Simulation summary

compound, symmetry, case, functional, result, lab value
cuprite Cu2O, -, uniaxial strain ε = +1.5% along [001], DFT (PBEsol), lowest zone-center optical phonon frequency (negative if imaginary) 64.62 cm⁻¹, -
fluorite-type SrCl2, -, -, LDA (VWN), theoretical electronic band gap 5.00 eV, band gap 7.5 eV
Pb2TeSe, "P4/mmm, tetragonal", -, GFN1-xTB (tight binding), cell volume per atom 28.2 A^3/atom, -
LaZn, "Pm-3m, cubic", -, DFT (PBEsol), "near-Fermi-level density of states (DOS, window half-width ≈ 0.2 eV) 1.008 states/eV per atom; average Fermi velocity 4.278 10⁵ m/s; Hill shear modulus 26.93 GPa; E_VRH 69.15 GPa; elastic tensor component C11 73.71 GPa; elastic tensor component C12 43.17 GPa", -